First-principles data

The (H_i + F_i) complex in baddeleyite (zirconia) (charge -1, spin 1/2, about C1 symmetry, nucleus: Zr with 7 O at 2.06 to 2.28 Å, 3.34 Å from the atom with the most spin) was studied in PBEsol on HSE06 geometries (remark: not checked against measurements; this charge is never the stable one), where its CQ(⁹¹Zr) equals -20.3 MHz.